With ωB97X-D3(BJ), we obtain for the transition state for the protolysis reaction Ti(CH₃)Cl₃ + CH₃CH(CH₃)OH → Ti(CH₃CH(CH₃)O)Cl₃ + CH₄ in the gas phase (singlet-state reaction) a H-C distance (forming bond) of 1.41 Å and a H-C Mayer bond order (forming bond) of 0.39.
With ωB97X-D3(BJ), we obtain for the pre-reaction complex of the gas-phase protolysis Al(C₂H₅)₂F + HF → Al(C₂H₅)F₂ + C₂H₆ (singlet spin state) a H-C distance (bond that the reaction forms) of 3.42 Å and a H-C Mayer bond order (bond that the reaction forms) of 0.00.
Calculations on the gas-phase TS for protolytic formation of AlI₃ from Al(CH₃)I₂ and HI with release of CH₄ (singlet-state reaction) with ωB97X-D3(BJ) yield a H-C distance (forming bond) of 1.67 Å and a H-C Mayer bond order (forming bond) of 0.18.
Calculations on the transition state of the gas-phase protolysis Rh(CH2CHCHCH2)Cp + PH3 → Rh(CH2CHCHCH2)(PH2) + CpH (singlet-state reaction) with ωB97X-D3(BJ) yield a H-C distance (forming bond) of 1.37 Å and a H-C Mayer bond order (forming bond) of 0.46.
With ωB97X-D3(BJ), we obtain for the transition state of the gas-phase protolysis Cu(P(CH3)3)Cp + HCl → Cu(P(CH3)3)Cl + CpH (singlet-state reaction) a H-C distance (forming bond) of 1.75 Å and a H-C Mayer bond order (forming bond) of 0.18.
With ωB97X-D3(BJ), we obtain for the product complex of the gas-phase protolysis Ir(cod)Cp + CH3OH → Ir(CH3O)(cod) + CpH (singlet; cod: 1,5-cyclooctadiene) a H-C distance (bond that the reaction forms) of 1.10 Å and a H-C Mayer bond order (bond that the reaction forms) of 0.92.